Calculated properties

PBEsol (partly with r2SCAN force constants) + T-matrix and Boltzmann transport predicts that the point defect Mg$_{\mathrm{C}}$ in 4H-SiC in P6$_{3}$mc, hexagonal (polytype 4H, Mg relaxed away from the quasi-cubic C position, defect charge +2, 2 unpaired electrons, 1×10²⁰ defects per cm³, phonon scattering by carriers excluded) (remark: the same calculation in r2SCAN missed its lab check on dopants that give free carriers; the defect's scattering is probably a little low; leaves out scattering by the defect's spin or reorientation; from a small supercell, whose images affect the defect strongly) has an average phonon-defect scattering rate at 2 THz of 1.9 ns⁻¹, an average phonon-defect scattering rate at 3 THz of 400 ns⁻¹, an average phonon-defect scattering rate at 4 THz of 28 ns⁻¹, an average phonon-defect scattering rate at 6 THz of 150 ns⁻¹, an average phonon-defect scattering rate at 8 THz of 210 ns⁻¹ and an average phonon-defect scattering rate at 12 THz of 210 ns⁻¹.